{"formula": "Br3ClOs", "sg": "Cc", "case": "neutral Cl_Br center (site 2 of 3), 30-atom supercell", "xc": "rVV10", "net spin moment of the cell [μB]": 12, "largest spin moment on one atom [μB]": 1.176}
{"formula": "O5VY2", "sg": "C2/c", "case": "In_V center, 1-in-4 replacement", "xc": "GW (G0W0 from r²SCAN)", "calculated gap between filled and empty levels [eV]": 2.327}
{"formula": "ordered Cd0.5Hg0.5S", "sg": "Pna2_1", "case": "(100) slab, slab thickness = 7.2 Å", "xc": "HSE06 hybrid DFT", "calculated band gap [eV]": 2.01}
{"formula": "GaAlPAs", "sg": "P3m1", "xc": "PET-OMat-S (machine-learned potential)", "volume [Å³/atom]": 22.2}
{"formula": "L12-ordered Fe3Pt", "case": "Pd_Pt center, 1-in-8 replacement", "xc": "MACE-MPA-0 (machine-learned potential)", "substitution energy [eV]": 0.55}
{"formula": "GeMoNi", "sg": "Pnma", "xc": "OFR2", "remark": "doubtful: it includes the strain energy of another functional's geometry", "formation energy [eV/atom]": -0.19}
{"formula": "SnC2O4", "sg": "C2/c", "case": "Pb substituting for Sn, 1 in 6", "xc": "r²SCAN+rVV10", "remark": "doubtful", "lattice constant c [Å]": 8.090}
{"formula": "Pd2Sn", "sg": "P-62m", "xc": "HSE06 hybrid DFT", "density of states within about 0.4 eV of the Fermi level [states/eV per atom]": 0.227, "shear modulus (Hill average) [GPa]": 47.51, "Young's modulus (Hill average) [GPa]": 128.6, "elastic constant C11 [GPa]": 226.4, "elastic constant C12 [GPa]": 132.7, "elastic constant C13 [GPa]": 117.5}
{"formula": "Mo4TaW5", "sg": "P4/mmm", "case": "(110) slab, slab thickness = 4.5 Å", "xc": "r²SCAN+rVV10+SOC", "work function [eV]": 4.71}
{"formula": "Ag2BeS4Sn", "sg": "I-4", "case": "(100) slab, slab thickness = 14.1 Å", "xc": "HSE06 hybrid DFT", "calculated band gap [eV]": 2.45}
{"formula": "V5Se4", "sg": "I4/m", "case": "Y substituting for V (12-fold site), 1 in 15", "xc": "r2SCAN meta-GGA", "substitution energy [eV]": 1.77}
{"formula": "Cu2CdGeTe4", "sg": "I-42m", "xc": "HSE06 hybrid DFT", "remark": "doubtful", "calculated widest gap near the Fermi level [eV]": 0.709}